Calculations on Co7SnAl4 [P-3m1] with HSEsol (remark: doubtful) yield a mean atomic volume of 12.5 Å3/atom.
With GGA-PBEsol, we obtain for rhombohedral LaCuF6 [R-3, rhombohedral] a mean atomic volume of 14.8 Å3/atom.